Simulation summary

We ran HSE06+D3(BJ) on Be_Te (6-fold site) in β-arsenic tritelluride (1 in 21) and found that its calculated largest energy gap near the Fermi level is 0.460 eV and its calculated E_gap (HOMO-LUMO) is 0.000 eV. In experiments on undoped As2Te3 (C2/m), the band gap is 1.0 eV (298 K).

We ran optB88-vdW on the SrAu2AgZn2 (10-10) surface in P-3m1 (15.4 Å film) and found that its electronic density of states near the Fermi level (within about 0.2 eV) is 0.367 states/eV per atom.

When the (010) surface of ScPtGa in Pnma (4.3 Å film) is calculated with HSE06 (remark: doubtful: it includes the strain energy of another functional's geometry), the γ_surf is 1.6 J/m².

We ran vdW-DF3-opt1 on the (11-20) surface of NbMoRuC in P-6m2 (6.0 Å film) and found that its vacuum work function is 4.3 eV.

We ran PBEsol on ordered Mg0.4Cd0.6Se0.4Te0.6 in Cm and found that its compression modulus is 42 GPa.

We ran HSE12 on the Zr5TiZn6 (010) surface in Cmmm (6.9 Å film) and found that its vacuum work function is 4.1 eV.

When the Cs3F2Cl (10-10) surface in P-3m1 (11.4 Å film) is calculated with PBEsol, the γ_surf is 0.3 J/m².

We ran r2SCAN+D3(BJ) on Sc2Cu2Zn3 in C2/m and found that its formation enthalpy is -0.3 eV/atom.

When ordered ZnSe0.75Te0.25 in Pmm2 is calculated with MVS, the calculated largest energy gap near the Fermi level is 2.370 eV and the calculated E_gap (HOMO-LUMO) is 2.370 eV.

When In substituting for Ge in Mg3Ge2 in P43212 (1 in 16) is calculated with LDA (remark: doubtful: it includes the strain energy of another functional's geometry), the substitution energy E_sub is 0.3 eV.

When Bi_Si (next to 2 Co and 2 Ni) in Co3NiSi8 in P4/mmm (1 in 32) is calculated with r2SCAN, the substitution energy E_sub is 3.5 eV.

When the Co3PdNi6 (010) surface in P21/m (3.5 Å film) is calculated with HSE06 (remark: doubtful), the vacuum work function is 4.5 eV.

When Mg4CuPt23Ga4 in I4/mmm is calculated with r2SCAN+SOC, the electronic density of states near the Fermi level (within about 0.4 eV) is 0.640 states/eV per atom.

When Ag2HgGeTe2S2 in C2 is calculated with rSCAN (remark: doubtful: it includes the strain energy of another functional's geometry), the formation enthalpy is -0.2 eV/atom.

We ran PBEsol on neutral Ca_Sr in SrCaZn2As3 in P-1 (28-atom cell, from the pure elements) and found that its ΔEf is 0.2 eV.

We ran HSE06 on Au_Sn in LN-type zinc metastannate (1 in 8) and found that its total spin magnetic moment of the cell is 1 μ_B and its largest on-site spin moment is 0.507 μ_B.